First-principles data

At the scalar-relativistic LDA level, a two-atom system of uncharged Cs and Ir in free space (lowest state identified, spin-unrestricted SCF) (remark: unlike r2SCAN's) shows a net number of unpaired spins (2.2 Å apart) of 0.00.
According to scalar-relativistic r2SCAN, a two-atom system of uncharged Be and Cr in free space (lowest state identified, spin-unrestricted SCF) has a net number of unpaired spins (2 Å apart) of 6 and a net number of unpaired spins (2.2 Å apart) of 6.
According to scalar-relativistic CCSD(T), an isolated pair of neutral Zr and Sb atoms (lowest electronic state found, spin-unrestricted) (remark: less sure, as one determinant describes the pair poorly; unlike r2SCAN's) has a net number of unpaired spins (1.8 Å apart) of 1.
According to scalar-relativistic r2SCAN, a two-atom system of uncharged Na and Ir in free space (lowest state identified, spin-unrestricted SCF) (remark: spin-contaminated, so the true ground state's may differ) has a net number of unpaired spins (0.7 Å apart) of 0.00, a net number of unpaired spins (0.8 Å apart) of 0.00 and a net number of unpaired spins (0.9 Å apart) of 0.00.
At the scalar-relativistic r2SCAN level, a two-atom system of uncharged N and Os in free space (lowest state identified, spin-unrestricted SCF) shows a net number of unpaired spins (0.5 Å apart) of 1, a net number of unpaired spins (0.6 Å apart) of 1, a net number of unpaired spins (0.7 Å apart) of 1, a net number of unpaired spins (0.8 Å apart) of 1, a net number of unpaired spins (0.9 Å apart) of 1 and a net number of unpaired spins (1 Å apart) of 1.
At the scalar-relativistic r2SCAN level, a two-atom system of uncharged Cr and Ru in free space (lowest state identified, spin-unrestricted SCF) shows a net number of unpaired spins (0.6 Å apart) of 4, a net number of unpaired spins (0.7 Å apart) of 2, a net number of unpaired spins (0.8 Å apart) of 2, a net number of unpaired spins (0.9 Å apart) of 2, a net number of unpaired spins (1 Å apart) of 2 and a net number of unpaired spins (1.1 Å apart) of 2.
At the scalar-relativistic ωB97M-V level, an isolated pair of neutral P and Y atoms (lowest electronic state found, spin-unrestricted) (remark: unlike r2SCAN's) shows a net number of unpaired spins (1.3 Å apart) of 0.00, a net number of unpaired spins (1.4 Å apart) of 0.00 and a net number of unpaired spins (1.5 Å apart) of 0.00.
According to scalar-relativistic CCSD(T), a two-atom system of uncharged Kr and Nb in free space (lowest state identified, spin-unrestricted SCF) (remark: unlike r2SCAN's) has a net number of unpaired spins (0.6 Å apart) of 1, a net number of unpaired spins (0.7 Å apart) of 1, a net number of unpaired spins (1 Å apart) of 1 and a net number of unpaired spins (1.6 Å apart) of 3.
At the scalar-relativistic LDA level, a two-atom system of uncharged Se and Os in free space (lowest state identified, spin-unrestricted SCF) (remark: unlike r2SCAN's) shows a net number of unpaired spins (1.1 Å apart) of 0.00, a net number of unpaired spins (1.8 Å apart) of 0.00 and a net number of unpaired spins (2 Å apart) of 2.
At the scalar-relativistic r2SCAN level, a two-atom system of uncharged S and Mo in free space (lowest state identified, spin-unrestricted SCF) shows a net number of unpaired spins (1.1 Å apart) of 0.00, a net number of unpaired spins (1.2 Å apart) of 2, a net number of unpaired spins (1.3 Å apart) of 2, a net number of unpaired spins (1.8 Å apart) of 4 and a net number of unpaired spins (2 Å apart) of 4.
According to scalar-relativistic CCSD(T), a two-atom system of uncharged B and Nb in free space (lowest state identified, spin-unrestricted SCF) (remark: unlike r2SCAN's) has a net number of unpaired spins (1.5 Å apart) of 0.00 and a net number of unpaired spins (1.6 Å apart) of 0.00.
According to scalar-relativistic r2SCAN, a two-atom system of uncharged Sc and Au in free space (lowest state identified, spin-unrestricted SCF) has a net number of unpaired spins (0.7 Å apart) of 2, a net number of unpaired spins (0.8 Å apart) of 2, a net number of unpaired spins (0.9 Å apart) of 2, a net number of unpaired spins (1 Å apart) of 2, a net number of unpaired spins (1.1 Å apart) of 2 and a net number of unpaired spins (1.2 Å apart) of 2.
According to scalar-relativistic r2SCAN, a two-atom system of uncharged P and Zn in free space (lowest state identified, spin-unrestricted SCF) has a net number of unpaired spins (1.8 Å apart) of 1, a net number of unpaired spins (2 Å apart) of 1 and a net number of unpaired spins (2.2 Å apart) of 3.
According to scalar-relativistic MP2, an isolated pair of neutral Nb and Cs atoms (lowest electronic state found, spin-unrestricted) (remark: unlike r2SCAN's) has a net number of unpaired spins (0.9 Å apart) of 0.00 and a net number of unpaired spins (1 Å apart) of 0.00.
At the scalar-relativistic CCSD(T) level, an isolated pair of neutral Mn and I atoms (lowest electronic state found, spin-unrestricted) (remark: unlike r2SCAN's) shows a net number of unpaired spins (1 Å apart) of 0.00.
According to scalar-relativistic LDA, a two-atom system of uncharged Se and Nb in free space (lowest state identified, spin-unrestricted SCF) (remark: unlike r2SCAN's) has a net number of unpaired spins (1.2 Å apart) of 1.
At the scalar-relativistic LDA level, a two-atom system of uncharged Cl and Ag in free space (lowest state identified, spin-unrestricted SCF) (remark: unlike r2SCAN's) shows a net number of unpaired spins (0.4 Å apart) of 0.00.
According to scalar-relativistic r2SCAN, an isolated pair of neutral K and Mn atoms (lowest electronic state found, spin-unrestricted) (remark: spin-contaminated, so the true ground state's may differ) has a net number of unpaired spins (1.2 Å apart) of 0.00, a net number of unpaired spins (1.3 Å apart) of 0.00, a net number of unpaired spins (1.4 Å apart) of 0.00, a net number of unpaired spins (2 Å apart) of 4, a net number of unpaired spins (2.2 Å apart) of 4 and a net number of unpaired spins (2.4 Å apart) of 4.
According to scalar-relativistic r2SCAN, a two-atom system of uncharged Ti and Kr in free space (lowest state identified, spin-unrestricted SCF) has a net number of unpaired spins (0.25 Å apart) of 2, a net number of unpaired spins (0.3 Å apart) of 2, a net number of unpaired spins (0.35 Å apart) of 2, a net number of unpaired spins (0.4 Å apart) of 0.00, a net number of unpaired spins (0.45 Å apart) of 0.00 and a net number of unpaired spins (0.5 Å apart) of 0.00.
At the scalar-relativistic Hartree-Fock level, a two-atom system of uncharged La and Pt in free space (lowest state identified, spin-unrestricted SCF) (remark: unlike r2SCAN's) shows a net number of unpaired spins (0.7 Å apart) of 5.
According to scalar-relativistic ωB97M-V, a two-atom system of uncharged Co and Au in free space (lowest state identified, spin-unrestricted SCF) (remark: unlike r2SCAN's) has a net number of unpaired spins (1.2 Å apart) of 2.
At the scalar-relativistic MP2 level, a two-atom system of uncharged Kr and Ba in free space (lowest state identified, spin-unrestricted SCF) (remark: unlike r2SCAN's) shows a net number of unpaired spins (1.3 Å apart) of 2, a net number of unpaired spins (1.5 Å apart) of 0.00 and a net number of unpaired spins (1.6 Å apart) of 0.00.
According to scalar-relativistic r2SCAN, a two-atom system of uncharged Ne and Pd in free space (lowest state identified, spin-unrestricted SCF) has a net number of unpaired spins (0.5 Å apart) of 0.00, a net number of unpaired spins (0.7 Å apart) of 0.00, a net number of unpaired spins (0.8 Å apart) of 0.00, a net number of unpaired spins (0.9 Å apart) of 0.00, a net number of unpaired spins (1 Å apart) of 0.00 and a net number of unpaired spins (1.1 Å apart) of 0.00.
At the scalar-relativistic MP2 level, a two-atom system of uncharged Cr and Ge in free space (lowest state identified, spin-unrestricted SCF) (remark: unlike r2SCAN's) shows a net number of unpaired spins (1.1 Å apart) of 0.00, a net number of unpaired spins (1.2 Å apart) of 2 and a net number of unpaired spins (2.2 Å apart) of 8.